Simulation summary

4H-SiC [P63mc], C on Si's site next to Cl on C's site, 4H polytype, charge +2, spin 1/2, on the hexagonal site of Si and the quasi-cubic site of C, about Cs symmetry, nucleus: Si with 4 C at 1.87 to 1.92 Å, 2.8 Å from the atom with the most spin, mean of 2 alike
functional: PBEsol on HSE06 geometries
remark: the isotropic part lacks core polarization
A_iso(²⁹Si): -14.7 MHz
anisotropic ²⁹Si hyperfine constant b (A∥ = a + 2b): -1.41 MHz

wurtzite AlN, Nᵢ–Ge_Al pair, charge -1, spin 1/2, about Cs symmetry, nucleus: Al with 4 N at 1.87 to 1.89 Å, 4.94 Å from the atom with the most spin, mean of 2 alike
functional: DD-PBE0 on HSE06 geometries
remark: this charge is never the stable one
²⁷Al nuclear quadrupole coupling constant (NQCC): 2.21 MHz
Voronoi spin population of the atom: 0.004 electrons

the gas-phase protolysis Ti(CH3)Cl3 + H2O2 → Ti(CH3)(OOH)Cl2 + HCl
functional: r²SCAN-D4//ωB97X-D3(BJ)
remark: the same calculation in ωB97M-V missed its lab check on transition metals' reaction enthalpies
enthalpy of reaction at 298 K: -8.3 kJ mol⁻¹

rutile TiO2 with 2 Sc for Ti and 1 W for Ti in 16 formula units, lowest arrangement found, stress-free, space group Cm, the ideal rutile cell's axes a ≤ b, single domain at 0 K and fixed strain
functional: r²SCAN+rVV10 with PBEsol's Born charges and ε∞
remark: this method missed its lab check; the rutile cell can't hold a distortion that may lower it; a very soft mode makes the permittivity uncertain along one axis; functionals disagree on how polar it is; the cell is polar, so this may be a frozen ferroelectric's response; undoped rutile TiO2 comes out much too soft
smallest principal value of the zero-frequency dielectric tensor: 222
middle principal value of the diagonalised static permittivity tensor: 337
static dielectric constant εs (largest principal component): 750